DFT results

Calculations on GaAs (F-43m) with Zr on 6.25% of the Ga sites (1.4×10²¹ cm⁻³) (periodic array of neutral dopants, at the undoped r2SCAN lattice, no spin-orbit coupling) with HSE06 on r2SCAN geometries (remark: not checked against measurements) yield a lowest maj.-spin Zr d-level centroid in the CB, E − E_VBM of 2.25 eV, a bottom edge of the lowest Zr d level (majority spin) in the CB relative to the VBM of 2.25 eV, a top of the lowest majority-spin Zr d level in the conduction band above the valence band edge of 2.25 eV, an electron occupancy of the lowest spin-up (majority) Zr d level in the conduction band of 0.0 % and a Zr-projected weight of the lowest spin-majority Zr d state in the conduction band of 36 %.